C diffusion along the Σ5 (310)[001] symmetric tilt grain boundary in fcc Cu by r2SCAN meta-GGA (remark: this method missed its lab check) -> segregation energy referenced to the solute's lowest-energy site in bulk Cu (negative values favor segregation) -0.96 eV